## TiNb2Ga4 (I4/mmm), (101) surface, 8.4 Å film
r2SCAN results
surface energy per unit area: 1.64 J/m²

## In<sub>3</sub>Ir(001) surface (Cmcm), 8.7 Å thick film
r2SCAN+D3(BJ)-ATM results
surface energy per unit area: 1.05 J/m²